Calculated properties

| crystal | space group | case | theory | remark | result |
|---|---|---|---|---|---|
| RuRhTe₄ | P2₁/c | - | HSE06 | - | density of states N(E) averaged over approximately EF ± 0.4 eV 0.448 states/eV per atom |
| SrPd₂GeP | I4mm | platinum-on-palladium substitution (Pt_Pd), 1 in 10 | vdW-DF-cx | - | density of states N(E) averaged over approximately EF ± 0.4 eV 0.494 states/eV per atom |
| Pd₁₃In₃ | Amm2 | - | vdW-DF-cx | - | density of states N(E) averaged over approximately EF ± 0.4 eV 0.866 states/eV per atom |
| rock-salt ScS | Fm3̄m | boron-on-sulfur substitution (B_S), 1 in 16 | TM | - | density of states N(E) averaged over approximately EF ± 0.4 eV 0.504 states/eV per atom |
| Sr₃Rh₄Bi₄ | I4̄2m | - | r²SCAN | - | density of states N(E) averaged over approximately EF ± 0.4 eV 0.598 states/eV per atom; spin polarisation in the vicinity of the Fermi level 20.71 %; largest single-site spin moment (m_max) 0.397 μB |
| Zr6PdBi2 | P31m | - | BEEF-vdW | - | density of states N(E) averaged over approximately EF ± 0.4 eV 0.810 states/eV per atom |
| TiV₅Co₅Ir | Cm | - | r²SCAN | - | density of states N(E) averaged over approximately EF ± 0.4 eV 0.683 states/eV per atom; spin polarisation in the vicinity of the Fermi level 69.25 %; largest single-site spin moment (m_max) 1.549 μB; enthalpy of mixing ΔH_mix from the Immm end members Ti₆Co₅Ir and V₆Co₅Ir 2.151 meV per atom |
| V₂GaC | P6₃/mmc | arsenic-on-gallium substitution (As_Ga), 1 in 8 | r2SCAN+rVV10 | - | density of states N(E) averaged over approximately EF ± 0.4 eV 0.574 states/eV per atom |
| CaCu₂Al₂ | I4/mmm | - | HSE06 | - | density of states N(E) averaged over approximately EF ± 0.4 eV 0.388 states/eV per atom |
| Ca₂ZnSn | P4/mmm | neutral calcium vacancy (V_Ca), 32-atom cell | HSE06 | - | density of states N(E) averaged over approximately EF ± 0.4 eV 0.298 states/eV per atom |
| Y₂AuAg₃ | P4mm | calcium-on-yttrium substitution (Ca_Y) (next to 6 Ag and 4 Au), 1 in 8 | r2SCAN+SOC | - | density of states N(E) averaged over approximately EF ± 0.4 eV 0.355 states/eV per atom |
| Ta2WSe4Te2 | P3m1 | S substituting for Te (site 1 of 2), 1 in 8 | MS-PBEl | doubtful: the cells may differ in a second way, such as a distortion that only some of them made, so their differences needn't come from the stated change | density of states N(E) averaged over approximately EF ± 0.4 eV 0.516 states/eV per atom |
| Ti₄MnAu₃ | P4/mmm | zirconium-on-titanium substitution (Zr_Ti) (13-fold site), 6.25% Zr | r²SCAN | - | density of states N(E) averaged over approximately EF ± 0.4 eV 0.726 states/eV per atom; spin polarisation in the vicinity of the Fermi level 12.60 %; largest single-site spin moment (m_max) 0.944 μB |
| Sr2MgAu4Si3 | P-4m2 | - | r²SCAN | - | density of states N(E) averaged over approximately EF ± 0.4 eV 0.358 states/eV per atom |
| Ti₃Pd₂Al₂ | R3̄m | neutral titanium vacancy (V_Ti) (next to 6 Al, 6 Pd and 2 Ti), 28-atom cell | optB88-vdW | - | density of states N(E) averaged over approximately EF ± 0.4 eV 0.817 states/eV per atom; spin polarisation in the vicinity of the Fermi level 8.54 %; total magnetization of the cell 7.422 μB; largest single-site spin moment (m_max) 1.201 μB |
| CaB₂NbO₆ | R3̄ | neutral calcium vacancy (V_Ca), 40-atom cell | PBEsol | - | density of states N(E) averaged over approximately EF ± 0.4 eV 0.510 states/eV per atom |
| RuIr₅ | Cmmm | neutral ruthenium vacancy (V_Ru), 36-atom cell | r²SCAN | - | density of states N(E) averaged over approximately EF ± 0.4 eV 0.916 states/eV per atom |
| Pt₆Pd₂Cu | P6̄m2 | gallium-on-platinum substitution (Ga_Pt) (next to 3 Cu and 9 Pt), 4.17% Ga | PBEsol | doubtful | density of states N(E) averaged over approximately EF ± 0.4 eV 1.252 states/eV per atom |
| Ti₂PdSi₂ | C2/m | arsenic-on-silicon substitution (As_Si) (next to 3 Pd, 1 Si and 5 Ti), 1 in 12 | r2SCAN+SOC | - | density of states N(E) averaged over approximately EF ± 0.4 eV 0.575 states/eV per atom |
| Ti4AgZn | P4/mmm | - | AM05 | - | density of states N(E) averaged over approximately EF ± 0.4 eV 0.791 states/eV per atom |
| Sc5Pd2Au | I4/mcm | neutral Sc-on-Au antisite, 32-atom cell | r²SCAN | - | density of states N(E) averaged over approximately EF ± 0.4 eV 1.014 states/eV per atom |
| TaFe4Al3 | P4/mmm | neutral Al vacancy (next to 5 Al, 8 Fe and 1 Ta), 32-atom cell | r²SCAN | doubtful: the cells may be in different spin or electronic states, so their differences needn't come from the stated change | density of states N(E) averaged over approximately EF ± 0.4 eV 0.619 states/eV per atom; spin polarisation in the vicinity of the Fermi level -35.67 %; total magnetization of the cell 18.25 μB |
| Hf4ZrC2N3 | I4mm | neutral C-on-N antisite (site 3 of 3), 50-atom cell | SG4 | - | density of states N(E) averaged over approximately EF ± 0.4 eV 0.246 states/eV per atom |
| Hf₉Zr₆PSe₂₀Te₉ | P31m | - | r2SCAN+D3(BJ) | - | density of states N(E) averaged over approximately EF ± 0.4 eV 0.149 states/eV per atom |